{"compound": "Mg(ClO4)2", "space_group": "#14", "method": "r²SCAN", "mean on site force constant (Mg) [N/m]": 139, "mean on site force constant (Cl) [N/m]": 1376, "mean on site force constant (O) [N/m]": 370}
{"compound": "FeV(PO4)2F2", "space_group": "#2", "method": "r2SCAN+U", "mean on site force constant (Fe) [N/m]": 255, "mean on site force constant (V) [N/m]": 511, "mean on site force constant (P) [N/m]": 928, "mean on site force constant (O) [N/m]": 348, "mean on site force constant (F) [N/m]": 135}
{"compound": "Rb3Mn2Cl7", "space_group": "I4/mmm", "method": "r2SCAN+U+rVV10", "mean on site force constant (Rb) [N/m]": 25, "mean on site force constant (Mn) [N/m]": 90, "mean on site force constant (Cl) [N/m]": 52}
{"compound": "ThPd2Si2", "space_group": "#139", "method": "r²SCAN", "mean on site force constant (Th) [N/m]": 122, "mean on site force constant (Pd) [N/m]": 95, "mean on site force constant (Si) [N/m]": 146}
{"compound": "Ca2CoNbO6", "space_group": "#14", "method": "r2SCAN+U", "mean on site force constant (Ca) [N/m]": 118, "mean on site force constant (Co) [N/m]": 438, "mean on site force constant (Nb) [N/m]": 487, "mean on site force constant (O) [N/m]": 218}
{"compound": "Ba2Zn2As2O", "space_group": "C2/m", "method": "r²SCAN", "mean on site force constant (Ba) [N/m]": 67, "mean on site force constant (Zn) [N/m]": 92, "mean on site force constant (As) [N/m]": 105, "mean on site force constant (O) [N/m]": 80}
{"compound": "Nb2Co2InSb", "space_group": "#122", "method": "r²SCAN", "mean on site force constant (Nb) [N/m]": 205, "mean on site force constant (Co) [N/m]": 200, "mean on site force constant (In) [N/m]": 185, "mean on site force constant (Sb) [N/m]": 225}
{"compound": "CaGa2Sb2O7", "space_group": "R32", "method": "r²SCAN", "mean on site force constant (Ca) [N/m]": 95, "mean on site force constant (Ga) [N/m]": 381, "mean on site force constant (Sb) [N/m]": 362, "mean on site force constant (O) [N/m]": 226}